Computed values

| Formula | Space group | Case | Functional | Mean relative spectral width of the phonon modes at 300 K from Boltzmann transport theory at the r²SCAN level [%] |
|---|---|---|---|---|
| Tl2ZnSiTe4 | I-42m | temperature: 300 | Boltzmann equation in r²SCAN | 20.84 |